Task: estimate the rev-vdW-DF2//r2SCAN+rVV10 result for the etch step (*N)2(*NH)Si(NH2) + HF(g) + NH3(g) → (*N)2(*NH)SiF + NH3(g) + NH3(g) (HF replacing NH2, with NH3 as the proton's relay) on amorphous Si3N4 functionalized with NH2 (4.3/nm²) and NH (4.3/nm²) (reaction site: Si, initial bonds to N: 1.71, 1.71, 1.81 and 1.85 Å, bond broken: 1.71 Å, cell area: 1.16 nm²) (remark: not checked against measurements; a proton is already shared or passed in the adsorbed state; one patch of a glass that a learned potential made; one site of one small amorphous model; the surface is metastable, as it has a lower form).
Answer: co-adsorption energy of both molecules before reaction (negative if bound) -1.61 eV

Q: What does r2SCAN on r2SCAN+rVV10 geometries give for a (0001) slab in vacuum with 7 cation layers cleaved from bulk wurtzite GaN (space group P6_3mc) (2×2 slab, 3 OH⁻ on the positive face and 3 H⁺ on the negative face, 1 Y on the Ga sublattice per 35 Å² cell, in the outermost cation layer next to the OH⁻-covered face) (remark: not checked against measurements)?
A: The solution energy (taking up rock-salt YN and giving off wurtzite GaN) is -1.565 eV per Y.

Task: estimate the LC-ωPBE-D3(BJ)/SMD//B3LYP-D4 result for the aqueous-phase reaction SiH3-SiH3 + OH⁻ (Si–Si cleavage, Si cluster model) (no explicit water beyond the model, etchant concentration 1 mol·L⁻¹, associative mechanism) (remark: this method missed its lab check; the vibrations don't confirm a saddle; with so few waters the barrier may be far off).
Answer: Gibbs energy barrier at 25 °C (largest rise from the reactants or any minimum reached first) 33.1 kJ/mol and log10 of the Eyring rate per bond in s⁻¹ (25 °C, 1 mol/L of etchant) 7.0

Q: What does hybrid DFT (HSE06) give for Si-site Mg paired with a Si vacancy (Mg_Si–V_Si) in 4H-SiC (Si_k–Si_k site pair, M(q = 0) = 0 μ_B, M(q = -1) = 1 μ_B, with the q = 0 state metastable) (remark: the same atoms are lower as another defect; may be a broken-symmetry spin state; such barriers missed their lab check, and real ones can be far lower)?
A: The Marcus capture barrier (hole capture at charge -1) is 0.07 eV.

Task: estimate the r2SCAN+rVV10 result for Si dangling bond back-bonded to two N and one O near the Si4O5N2/Si(001) interface (1.9 Å into the amorphous Si4O5N2 from interface 1, total charge 0, reaction: Si• + H2S → Si-SH + H) (remark: one path at one site in one model; not checked against measurements).
Answer: forward barrier 0.59 eV, reverse barrier 0.04 eV and reaction energy (final less initial state) 0.55 eV

Task: estimate the HSE06-D3(BJ)//r2SCAN+rVV10 result for the reaction Ga(C2H5)2* → GaC2H5* + H* + C2H4(g) (β-hydride elimination; the group's β H atom goes to a surface Ga atom that is three or more bonds from its site) at two bonded surface atoms (Ga-H and P-Ga(C2H5)2) on otherwise clean GaP(110) (1.25 nm² cell) (remark: its k-points omit Γ, so the gap may be too wide).
Answer: calculated gap of the thin slab with its surface states (before the step) 2.40 eV, highest occupied level of the slab (before the step, relative to vacuum) -5.51 eV, lowest unoccupied level of the slab (before the step, relative to vacuum) -3.11 eV, calculated gap of the thin slab with its surface states (at the transition state) 2.43 eV, calculated gap of the thin slab with its surface states (after the step, with any gaseous product gone) 2.41 eV and highest occupied level of the slab (after the step, with any gaseous product gone, relative to vacuum) -5.56 eV

Task: estimate the PBEsol ΔSCF on r2SCAN+rVV10 geometries result for a C atom (in C10H10O3Sc; bonded to H, 2 C and Sc; C-C 1.47 to 1.52 Å, C-Sc 2.31 Å) of the adsorbed product of the step O-Sc(C5H5)2* + O3 → O-Sc(C5H5)(C5H5O3)* (earlier: ScCp3 binds at O-H and loses Cp as CpH) on α-cristobalite SiO2 (101) with silanol number α_OH = 4.9 nm⁻² (single silanols) (at a coverage of 0.61/nm²) (remark: not checked against measurements; the product may have lower forms).
Answer: core-level C 1s binding-energy shift (relative to C bonded to H, 2 C and Sc in gaseous ScCp3) -0.61 eV

Task: estimate the HSE06-D3(BJ)//r2SCAN+rVV10 result for the etch step (*Si)3SiCl + F(g) → Si-F-Si, with the radical bridging the two atoms whose bond has parted (F• breaking the Si-Si back bond) on Si(111) with one Cl on each top Si atom (1.15 nm^2 surface supercell) (remark: not checked against measurements; the gas has taken charge in one state, which semilocal DFT tends to put too low).
Answer: adsorption energy before reaction (negative if bound) -0.26 eV